r²SCAN run on Ge, substitutional Zn dopant, in the q = -2 charge state finished: Zn–Ge distance to the 4 nearest Ge neighbors = 2.38 Å, force constant k of the Zn–Ge stretch (4 nearest Ge atoms) = 6.3 eV/Å²